V3CrCoB4 (Cm) by r2SCAN => energy relative to competing phases 46 meV atom⁻¹, density of states at the Fermi energy 0.49 per eV per atom
monoclinic Bi₂FeGaO₆ (Pc) by r²SCAN+U => energy relative to competing phases 30 meV atom⁻¹
rhombohedral Ta₅B₁₂ (R-3m) by r2SCAN => energy relative to competing phases -111 meV atom⁻¹, density of states at the Fermi energy 0.12 per eV per atom
ZrSn2O6 (Cmmm) by r2SCAN => energy relative to competing phases 28 meV atom⁻¹
monoclinic Na₂S₃ (C2/c) by r²SCAN+rVV10 => energy relative to competing phases 22 meV atom⁻¹
orthorhombic MgGa₂GeN₄ (Cmc2₁) by r²SCAN+rVV10 => energy relative to competing phases 25 meV atom⁻¹
orthorhombic Ac₃Os (Fddd) by r2SCAN => energy relative to competing phases -3 meV atom⁻¹, density of states at the Fermi energy 0.81 per eV per atom
rhombohedral CaLa₂Si₂S₂ (R-3m) by r2SCAN => energy relative to competing phases -5 meV atom⁻¹, density of states at the Fermi energy 0.24 per eV per atom
trigonal SbSe₂ (P-3m1) by r²SCAN+rVV10 => energy relative to competing phases 57 meV atom⁻¹, density of states at the Fermi energy 0.52 per eV per atom
rhombohedral GdLuO₃ (R-3) by r2SCAN => energy relative to competing phases 50 meV atom⁻¹
hexagonal Dy₃Ga₂Sn₃ (P-62m) by r2SCAN => energy relative to competing phases 9 meV atom⁻¹
monoclinic Cs₃Cu₅O₄ (C2/m) by r²SCAN+U => energy relative to competing phases 50 meV atom⁻¹